Simulation summary

We ran DFT (PBE) on MoTi2HfN4 (P3m1, no. 156) (under 3 GPa pressure) and found that its density of states N(E) averaged over approximately E_F ± 0.2 eV is 0.581 states/eV per atom.